PuCl2 in P-3m1 by r2SCAN+rVV10 => shortest Pu–Cl distance 2.81 Å